Calculated properties

Q: What does r²SCAN with spin–orbit coupling give for mobile holes (h⁺) in SrCaSn₂Te₄ (space group P2/m)?
A: The thermopower at 900 K for a doping level of 1e+18 cm⁻³ is 535 μV/K, the thermopower at 900 K for a doping level of 1e+19 cm⁻³ is 344 μV/K, the thermopower at 900 K for a doping level of 1e+20 cm⁻³ is 187 μV/K and the thermopower at 900 K for a doping level of 1e+21 cm⁻³ is 85 μV/K.

Q: What does PBEsol with spin–orbit coupling give for Li2AgSn (space group F-43m)?
A: The median phonon energy weighted by contribution to the resistivity at 77 K is 8.5 meV.